Q: What does PET-OMat-S (machine-learned potential) give for tetragonal Bi2 Cd1 Sn2 (I4/mmm)?
A: The lowest ω_opt(Γ) (< 0 if imaginary) is -70.46 1/cm.

Task: estimate the MACE-MPA-0 (machine-learned potential) result for WGaP (C2).
Answer: lowest ω_opt(Γ) (< 0 if imaginary) 74.95 1/cm

Q: What does PET-MAD-S 1.6 (machine-learned potential) give for monoclinic Bi2 Ga1 I1 S4 (C2/m)?
A: The lowest ω_opt(Γ) (< 0 if imaginary) is -65.30 1/cm.

Q: What does DFT-PBEsol give for orthorhombic Al4 Cu2 Ru1 (Cmmm)?
A: The lowest ω_opt(Γ) (< 0 if imaginary) is 106.7 1/cm.

Task: estimate the PET-OMat-S (machine-learned potential) result for Ga2AlAs3 (I-4m2) (+2.4% biaxial strain in the (001) plane).
Answer: lowest ω_opt(Γ) (< 0 if imaginary) 75.40 1/cm

Q: What does DFT (r2SCAN) give for cubic B12 Pu1 (Fm-3m)?
A: The lowest ω_opt(Γ) (< 0 if imaginary) is 237.0 1/cm.

Q: What does PBEsol+D3 give for cubic Ca3 O4 Pb1 (Pm-3m)?
A: The lowest ω_opt(Γ) (< 0 if imaginary) is 98.77 1/cm.

Task: estimate the DFT (r2SCAN) result for tetragonal Li4 S4 Sn1 (I-42m).
Answer: lowest ω_opt(Γ) (< 0 if imaginary) 98.07 1/cm

Task: estimate the PET-OMat-S (machine-learned potential) result for trigonal Cl6 Cs1 Mn1 Sc1 (P312).
Answer: lowest ω_opt(Γ) (< 0 if imaginary) 42.82 1/cm

Task: estimate the SOGGA result for tetragonal Al3 Fe2 Pt1 (P4/mmm).
Answer: lowest ω_opt(Γ) (< 0 if imaginary) 114.1 1/cm

Task: estimate the DFT-PBEsol result for monoclinic K1 N5 O2 Si1 (P2_1/c).
Answer: lowest ω_opt(Γ) (< 0 if imaginary) 18.98 1/cm

Task: estimate the DFT (LDA) result for Cs2SnF6 (Fm-3m).
Answer: lowest ω_opt(Γ) (< 0 if imaginary) 69.28 1/cm

Task: estimate the MACE-MPA-0+D3(BJ) (machine-learned potential) result for C52H62Si2 (P-1).
Answer: lowest ω_opt(Γ) (< 0 if imaginary) 24.31 1/cm

Task: estimate the MACE-MPA-0 (machine-learned potential) result for tetragonal Cu5 O4 P1 Te1 (P4/nmm).
Answer: lowest ω_opt(Γ) (< 0 if imaginary) -49.06 1/cm

Task: estimate the hybrid DFT (HSE06) result for tetragonal Be1 Hg2 Te3 (I4/mmm).
Answer: lowest ω_opt(Γ) (< 0 if imaginary) -309.0 1/cm

Q: What does MACE-MPA-0 (machine-learned potential) give for Ba4YSbO8 (Cmmm)?
A: The lowest ω_opt(Γ) (< 0 if imaginary) is -79.47 1/cm.